H2 adsorbed on product state of O-H* + CoCp2 → O-Co(C$_{5}$H$_{5}$)* + CpH on a-HfO$_{2}$ at 6.7 OH nm⁻² (supercell area of 1.19 nm²) was studied in optB88-vdW//r2SCAN+rVV10 (remark: not checked against measurements; one patch of a glass that a learned potential made; the precursor's own reaction is doubtful; the reference surface relaxed to a lower form), where its adsorption energy for molecular (undissociated) adsorption, negative if favorable equals -0.09 eV.